First-principles data

formula; symmetry; case; method; calculated electronic band gap [eV]
Al2Cu4Sr3; C2/m, no. 12; (110) surface, film 8.0 angstroms in thickness; HSE06; 0.00
ordered Ta0.375Nb0.625; P4/mmm, no. 123; (110) surface, film 9.3 angstroms in thickness; HSE06; 0.00